Calculated properties

According to r2SCAN+rVV10, (Ca, Hf) co-doped layered hexagonal GaN with 8.33% Ca and 8.33% Hf on the cation sites, layers held flat (on a wurtzite-phase (0001) template at +2% epitaxial strain, single quasirandom Ga$_{40}$Ca$_4$Hf$_4$N$_{48}$ supercell) has an effective CN of N of 3.2 and a mean bond distance of N to its bonded neighbours of 1.931 Å.
According to detailed balance with unit sticking on r2SCAN+rVV10//rev-vdW-DF2, Ni(PF$_3$)$_4$ adsorbed on the Al-terminated Ni$_2$Al$_3$(10$\bar{1}$1) surface (remark: the same calculation in rev-vdW-DF2 missed its lab check on binding energies) has a log10(k$_d$/s⁻¹) for desorption at 200 °C of 11.5, a log10(k$_d$/s⁻¹) for desorption at 300 °C of 12.3 and a log10(k$_d$/s⁻¹) for desorption at 400 °C of 12.9.
At the DD-PBE0 on HSE06 geometries level, the ($\mathrm{Li_{Mg}}$–$\mathrm{N_{O}}$) defect complex in rock-salt MgO (charge +1, spin 1/2, about C1 symmetry, nucleus: Mg with 5 O at 2.04 to 2.12 Å and 1 N at 2.32 Å, 2.32 Å from the atom with the most spin, mean of 2 alike) (remark: this charge is never the stable one; the isotropic part lacks core polarization) shows a ²⁵Mg Fermi contact term a$_{iso}$ of -2.38 MHz and an anisotropic ²⁵Mg hyperfine coupling constant b (A∥ = a + 2b) of -1.13 MHz.
At the BEEF-vdW on rescaled rev-vdW-DF2 geometries level, C at a subsurface interstitial site of the C54-phase TiSi$_2$(131) surface terminated by both Si and Ti (axes a < b < c, 1.4 C atoms/nm², most stable site 2.15–4.3 Å below the surface) (remark: the same calculation in rev-vdW-DF2 missed its lab check on pure metals) shows an absorption energy (C referenced to gas-phase CH$_4$ − 2 H$_2$, negative = exothermic) of 2.96 eV and a relative energy vs. surface C of 1.16 eV.
According to PBEsol on r2SCAN geometries, vacancy-assisted Re migration in IrSi (iridium silicide) (Pnma) (substitutional on the Ir site, paired with an Ir vacancy, b < a < c setting) (remark: the same calculation in r2SCAN missed its lab check) has an E$_a$ for diffusion at constant c$_v$ of 3.01 eV.
According to r²SCAN, diffusion of interstitial He in Ta (P4$_2$/mnm) (remark: not checked against measurements) has a diffusion barrier along [001] without ZPE correction of 0.50 eV and a ZPE-corrected diffusion barrier along [001] of 0.47 eV.
According to r2SCAN+rVV10, perovskite (BaTiO$_3$)_8 containing 2 Ba-site Sr and 2 Ti-site Zr (one quasirandom supercell, relaxed to zero stress, Cm, pseudocubic axes chosen so that a ≤ b ≤ c) (remark: not checked against measurements) has a cell length a of 4.015 Å, a unit-cell edge length b of 4.015 Å, a c-axis lattice constant of 4.094 Å, a V/f.u. of 65.98 Å3, a mean interoctahedral B–X–B bond angle of 172.7 ° and a max(abs(α − 90°), abs(β − 90°), abs(γ − 90°)) of 0.2 °.
At the r²SCAN level, a Ga dangling bond (backed by three N) near the interface of Al2SiO5 on GaN(0001) (0.9 Å into the GaN from interface 1, the Ga face, (0001), of GaN against Al2SiO5, total charge 0, reaction: among the atoms of Ga• + H2, a step that breaks H-H and forms Ga-H) (remark: one path at one site in one model; a more direct path may be much lower; the end was held apart, and is no minimum; only H's modes are counted; not checked against measurements) shows a ZPE(TS) − ZPE(initial state), H isotope of -0.162 eV, a zero-point energy of the transition state minus that of the reactant state, with deuterium of -0.115 eV, a ZPVE correction to the reverse reaction barrier with H of -0.014 eV, a zero-point contribution to the barrier of the back reaction with deuterium of -0.010 eV, a reaction-energy shift from zero-point motion for ¹H of -0.148 eV and a reaction-energy shift from zero-point motion for ²H of -0.104 eV.
According to r²SCAN, diffusion of interstitial Br in WC (tungsten carbide) (P$\bar{6}$m2) (Br on the C site with that atom kicked out in the ground state, at the highest saddle point for 3D diffusion, where Br has 3 C and 4 W neighbors) (remark: rough, from a coarse k-mesh) has a relaxation volume of 23.3 Å3.
According to r²SCAN, Hf at the Mo Σ3 (111) symmetric tilt GB with [1$\bar{1}$0] tilt axis (bcc) (lowest-energy site, one solute atom per 0.69 nm²) has a distance between the hafnium solute and its closest molybdenum neighbor of 2.74 Å, a Bader partial charge of the Hf impurity atom of 1.28 e and a hafnium solute atomic volume from Voronoi analysis of 18.5 Å3.
At the RPBE on rescaled r2SCAN geometries level, B trapped at a vacancy of Ti in Ti$_2$CN (I4$_1$/amd) (remark: not checked against measurements) shows a common logarithm of the vacancy content per matrix atom that puts half of the B in B–vacancy complexes at 100 °C of -53.3, a common logarithm of the vacancy content per matrix atom that puts half of the B in B–vacancy complexes at 400 °C of -29.8 and a common logarithm of the vacancy content per matrix atom that puts half of the B in B–vacancy complexes at 800 °C of -18.8.
According to r²SCAN, near-interfacial O_i defect in an a-HfO$_2$/a-InGaZn$_4$O$_7$ stack (0.3 Å into the amorphous HfO2 from interface 2, bonded to 1 O at charge +2, bonded to 1 Hf + 1 In + 1 Zn at charge -2, Fermi level at the VBM of amorphous InGaZn4O7, against O2 molecules) (remark: one site in one model; includes a wider rearrangement of the stack; not converged with the cell's size; not checked against measurements) has a formation energy, charge state -1 of 1.91 eV and a formation energy, charge state -2 of 2.86 eV.